First-principles data

crystal	space group	case	theory	theoretical band gap [eV]
Ta2BaAs2O11	R-3m, No. 166	-	CAM-B3LYP	7.60
Zn3Cd3SeTe5	P3m1, No. 156	uniaxially strained by +2% along [0001]	r2SCANh	1.18